[PBE+D3(BJ)] ordered Hf0.5Ti0.5S2 (P2/m): average layer spacing d_avg = 5.637 angstrom
[PBE+rVV10L] ordered Sn0.375Ge0.625 (R3), silicon-on-germanium substitution (next to 4 Ge), 1 in 20: mean density of states in a window of roughly ±0.4 eV centred on EF = 0.367 states/eV per atom
[PBEsol] (110)-oriented zinc blende gallium bismuthide surface, 9.0 Å film: electron affinity χ = 4.0 eV
[PET-OMat-S (machine-learned potential)] Fe1 Mn1 Ni1 (I4mm) (remark: not the ground state; without LO-TO splitting): highest Γ-point phonon frequency = 241 cm^-1
[PBE] ullmannite-type PdSbS (P213), (001) surface, 12.5 Å film: electron affinity χ = 4.8 eV
[revPBE] ordered W0.5Mo0.5O3 (P4cc) (remark: doubtful: it includes the strain energy of another functional's geometry): ΔHf = -1.9 eV per atom
[HSEsol] (110)-oriented rock salt sodium chloride surface (Fm-3m), 4.0 Å film: calculated band gap = 5.8 eV [experiment: bulk NaCl (Fm-3m): band gap 8.97 eV]
[PBE] Co2 Pd1 (P-3m1): cell length a = 2.629 angstrom, c-axis length = 6.301 angstrom, mass density = 9.875 g/cm^3, mean nearest-neighbour distance = 2.495 angstrom, minimum nearest-neighbour distance = 2.427 angstrom
[WC] C1 Ge1 Si14 (P-42m), arsenic-on-silicon substitution (site 4 of 5), 1 in 28: calculated energy gap between occupied and unoccupied states = 0.000 eV
[PBEsol] Co6 Fe2 Ni1 Si3 (P-3m1), germanium-on-silicon substitution (14-fold site), 11.1% Ge: cell length a = 3.911 angstrom, c-axis length = 9.624 angstrom, ⟨d⟩ from the doped site to its 14 NNs = 2.582 angstrom, relative change in volume per atom = 0.548 %
[optB86b-vdW] LiAg2 (P2/m), (001) surface, 20.2 Å film: electron work function = 3.6 eV
[r²SCAN] (110)-oriented Ni1 Si1 V1 surface (F-43m), 7.8 Å film: magnetic moment per atom = 0.3 μB per atom
[PBE] Sc5InN6 (Cmmm), Mn substituting for Sc (site 1 of 3), 1 in 10 (remark: doubtful: the moment doesn't fit the electron count, so bands are partly filled on this k-mesh): calculated energy gap between occupied and unoccupied states = 0.000 eV, calculated widest band gap in the vicinity of the Fermi level = 0.214 eV
[CHGNet 0.3.0 (machine-learned potential)] Au (Fm-3m), (111) surface, 4.7 Å film: surface energy γ = 0.4 J m⁻² [experiment: Au (Fm-3m): mean surface energy 1.41 J/m² (at melting point, in vacuum, zero creep)]
[PBE] (100)-oriented barium zirconate surface (I4/mcm), 6.0 Å film: electron affinity χ = 1.2 eV
[LDA] Bi2 Se1 Te2 (R-3m), two-dimensional structure, 1 layer: IP = 5.4 eV